DFT results

* InP, gallium replacing phosphorus, M_tot = 1 μ_B at q = -1, M_tot = 0 μ_B at q = -2: DD-r2SCAN (2-/1-) CTL above the VBM 1.12 eV, (2-/1-) CTL below the CBM 0.36 eV
* amorphous In-Ga-Zn oxide (In:Ga:Zn = 1:4:1), O atom (neighbours Ga at 1.98 Å (which has 5 O), In at 2.10 Å (5 O), Ga at 2.13 Å (4 O), In at 2.15 Å (6 O); 2.5 Å from the defect) at an O vacancy holding two H (charge +1; as H2; the missing O was bonded to 1 In and 2 Ga; nearest metals Ga at 2.1 Å, In at 2.5 Å, Ga at 2.6 Å, Ga at 2.9 Å and Ga at 3.4 Å): LAK on r2SCAN geometries (remark: a learned potential made the glass; this form is never the stable one in HSE06) atomic s spin population ρs in the PAW sphere 0.003 electrons, p spin population ρp inside the atom's PAW sphere 0.032 electrons
* GaN, boron replacing gallium adjacent to a vacant gallium site, charge -1, spin 1, about C1 symmetry, nucleus: Ga with 4 N at 1.92 to 1.95 Å, 3.98 Å from the atom with the most spin: PBEsol on HSE06 geometries atomic spin population (Voronoi partitioning) 0.001 electrons
* single Ti atom on S-deficient freestanding monolayer GaS, one S atom removed from the top surface, adsorption minimum, atom coming from beneath the sheet: r2SCAN+rVV10 (remark: this method missed its lab check) height relative to the layer mid-plane (negative below) -3.67 angstrom
* polar orthorhombic (Pca21) Hf0.5Zr0.5O2 with Y on 6.25% of the cation sites and compensating vacancies on 1.56% of the O sites, (111) growth plane, -1% biaxial strain, disorder represented by a single quasi-random Hf15Zr15Y2O63 supercell: DFT (LDA) (remark: not checked against measurements) unit-cell parameter a 5.179 angstrom, unit-cell parameter b 4.997 angstrom, c-axis lattice constant 5.035 angstrom
* amorphous ternary oxide containing gallium and zinc in a mole ratio of 1 to 5, Zn atom (neighbours O at 1.97, 2.02 and 2.06 Å; H at 1.62 Å; nearest metal Zn at 2.69 Å; 1.62 Å from the defect) at interstitial H (charge -1; as H on metal; nearest metals Zn at 1.6 Å, Zn at 1.7 Å, Zn at 3.2 Å, Zn at 3.2 Å and Zn at 3.2 Å): DFT (r2SCAN) (remark: not checked against measurements; a learned potential made the glass; usually not the lowest form at this charge; without the cell's charged background, about 0.2 eV higher per unit of positive charge; with the core hole its sign may differ) initial-state Zn 1s core-level shift (CLS) from the mean Zn binding energy in the defect-free film 0.57 eV, Zn 1s BE shift (initial state only, same atom, defective minus pristine) -0.02 eV
* Al at the Cu(111)/Ta-terminated rock-salt TaN(111) coincidence interface, one solute per 0.72 nm² of interface, lattice-matched at 13:9 surface cells with a 13.9° twist, mismatch strain of -2.3% and -2.3% taken up by TaN: RPBE (remark: the same calculation in r2SCAN missed its lab check; an idealized interface, with no sites tried inside the TaN; the partner has distorted; the conductor would break within itself first) ΔW_sep per solute atom (Rice-Wang), solute on the Cu fracture surface, negative for embrittlement 0.11 eV
* bond-cleaving attack of H3PO4 on the Si–O bond of the Si cluster model SiH2(SiH3)-OH in water, extra explicit waters: 3, etchant: 1 M, mechanism: associative: ωB97M-V/SMD//B3LYP-D4 (remark: this method missed its lab check) ΔG of the reactant complex vs. separated reactants (25 °C) 19.1 kJ mol⁻¹, Gibbs free energy of the first transition state (Si-O bond formation and H transfer) relative to the separated reactants at 25 °C 52.8 kJ mol⁻¹, free energy of the product complex with respect to the isolated reactants at 25 °C 10.1 kJ mol⁻¹
* gas-phase abstraction Al(N(CH3)2)3 + OH → Al(CH3NCH2)(N(CH3)2)2 + H2O: collision theory for hard spheres 5 Å across (remark: not checked against measurements; no saddle was found, and the real rate may be far lower; the pair may be trapped as a complex) log10 of an upper limit on the rate constant (cm³ molecule⁻¹ s⁻¹) at 100 °C in the high-pressure limit -9.2, log10 of an upper limit on the rate constant (cm³ molecule⁻¹ s⁻¹) at 200 °C in the high-pressure limit -9.2, log10 of an upper limit on the rate constant (cm³ molecule⁻¹ s⁻¹) at 300 °C in the high-pressure limit -9.2, log10 of an upper limit on the rate constant (cm³ molecule⁻¹ s⁻¹) at 400 °C in the high-pressure limit -9.1
* Mo(100) surface carrying 2.5 adsorbed fluorine atoms per nm², with no termination before adsorption, reaction HF(g) → F(surface) + 1/2 H2(g), surface area of 0.79 nm² per cell: RPBE//r2SCAN+rVV10 (remark: r2SCAN+rVV10 missed its lab check; a rebuilt layer, which a real surface needn't reach; r2SCAN+rVV10's magnetism here may be an artefact) coverage-averaged reaction energy, 0 → this coverage -1.31 eV
* amorphous phase of InGaZnO4 (270 K/ps quench), O atom (bonded to 2 In and 1 Ga; 2.19 Å from the defect) at an O vacancy (charge 0; the missing O was bonded to 1 In and 2 Ga; nearest metals Ga at 1.7 Å, In at 2.0 Å, Ga at 2.1 Å, Ga at 3.0 Å and Zn at 3.3 Å): HSE06 on r2SCAN geometries (remark: such values missed their lab check; a learned potential made the glass) C_Q (e²qQ/h) of ¹⁷O 4.22 MHz
* Ta2N (space group P-31m), interstitial Li: PBEsol on r2SCAN geometries (remark: not checked against measurements) heat of solution of Li from bulk lithium 4.08 eV